Computed values

Task: estimate the r²SCAN result for N on O's site in amorphous InGaZnO4 (cooled at 3 K/ps) (at an O site originally bonded to Ga at 1.85 Å, Zn at 1.96 Å, In at 2.16 Å, In at 2.38 Å) (remark: a learned potential made the glass; not checked against measurements, and a related check on crystals missed; the RPA puts such levels lower in energy; one site in one model).
Answer: transition level (+1/-1) below E_c 1.14 eV